{"compound": "Si (silicon)", "space_group": "#227", "system": "cleavage through a sheet of interstitial He in the (111) plane, 1.95 He per nm² or 1 per 4 primitive cells of the plane, neutral cell, cut between atomic planes 2.36 Å apart, with He on the relaxed surface after cleaving", "method": "r2SCAN meta-GGA", "remark": "the height means little; the guest has left the surface", "signed perpendicular distance Δz of He above the outermost atom of the host [Å]": 5.43}